Computed values

At the r²SCAN+rVV10 level, a shorted capacitor of polar (Pca21) Hf0.5Zr0.5O2 (001) between O-ended RuO2(100) electrodes (8 cation planes thick, ordered alloy, rutile RuO2 strained to fit the film, abrupt single-domain model, polarization counted from cubic fluorite, with 1/2 O removed and 1/2 F added for each outermost cation at its top interface, polarized toward the top interface, at the interface that the polarization points toward) (remark: not checked against measurements; an electrode reconstructed; the film reconstructed here) shows a number of contacts from film O to electrode Ru, normalized by interface area of 3.8 per nm², a d<sub>min</sub>(O_film–Ru_electrode) of 2.01 Å, an average O(film)–Ru(electrode) bond length of 2.07 Å, a number of contacts from film Zr to electrode O, normalized by interface area of 7.6 per nm², a d<sub>min</sub>(Zr_film–O_electrode) of 2.03 Å and an average Zr(film)–O(electrode) bond length of 2.16 Å.
At the r²SCAN+rVV10 level, a shorted FeCAP made of (001)-oriented Pca21 Hf<sub>0.5</sub>Zr<sub>0.5</sub>O<sub>2</sub> and Mo(110) electrodes (8 cation planes thick, ordered alloy, bcc Mo strained to fit the film, abrupt single-domain model, polarization counted from cubic fluorite, with Ru in place of the metal of the electrode's first plane at its top interface, polarized toward the top interface, at the interface that the polarization points toward) (remark: not checked against measurements; an electrode reconstructed) shows a number of contacts from film O to electrode Ru, normalized by interface area of 7.6 per nm², a d<sub>min</sub>(O_film–Ru_electrode) of 2.13 Å, an average O(film)–Ru(electrode) bond length of 2.18 Å, a number of contacts from film Zr to electrode Ru, normalized by interface area of 15.1 per nm², a d<sub>min</sub>(Zr_film–Ru_electrode) of 2.67 Å and an average Zr(film)–Ru(electrode) bond length of 3.19 Å.